First-principles data

Formula, Space group, Functional, Result
FrLi₅B₂O₆, C2/c, r2SCAN, Fr-site Vzz -18.9 ×10²¹ V/m²; quadrupole asymmetry parameter for francium 0.99; B-site Vzz 2.66 ×10²¹ V/m²; quadrupole asymmetry parameter for boron 0.12; abs(CQ) for B 2.61 MHz; B NQR frequency ν_NQR (highest line) 1.31 MHz
SrFeN2, P-1, r2SCAN, 44 component of the elastic stiffness tensor in Voigt notation 29.6 GPa; 55 component of the elastic stiffness tensor in Voigt notation 34.0 GPa; 66 component of the elastic stiffness tensor in Voigt notation 13.5 GPa; 14 component of the elastic stiffness tensor in Voigt notation 9.4 GPa; 15 component of the elastic stiffness tensor in Voigt notation -3.0 GPa; 16 component of the elastic stiffness tensor in Voigt notation -24.1 GPa
Cu₂MoO₇Se, P2₁/c, r²SCAN+rVV10, DOS effective mass m*_DOS (holes) 8.3 m0; effective density of states at the valence band edge at room temperature 6e+20 cm⁻³; VB1–VB2 splitting in the spin channel of the VBM 0.02 eV
MoAgTlO₄, P2₁/m, r2SCAN, electron effective mass along the a axis 0.59 m0; electron effective mass me* along the b direction 1.8 m0; electron effective mass perpendicular to the ab plane 3.4 m0
Ag₂NaRb₃As₂, Pm, HSE06, calculated minimum direct band gap 1.67 eV; bandgap calculated with spin–orbit coupling (SOC) 1.45 eV
LaAg2Al10, Fmmm, r2SCAN, absorption cross section per unit volume of a small sphere in water from 400 to 700 nm 8.4 μm²/μm³; absorption cross section per unit volume of a small sphere in water from 700 to 1350 nm 1.9 μm²/μm³
H₃O₁₃Zr₂P₃, C2, r2SCAN, E_f -2.54 eV atom⁻¹
La6AuGa, I4/mmm, r2SCAN, optical reflectivity R at 450 nm 68 %; optical reflectivity R at 550 nm 71 %; optical reflectivity R at 633 nm 70 %; optical reflectivity R at 650 nm 70 %